First-principles data

[r2SCAN with semicore states] a-InGaZnO₄, O atom (bonded to 1 In, 1 Ga and 2 Zn at 1.95 to 2.17 Å), defect-free, quenched sample 7 (remark: such values missed their lab check; a learned potential made the glass): quadrupole coupling C_Q of ¹⁷O = 1.79 MHz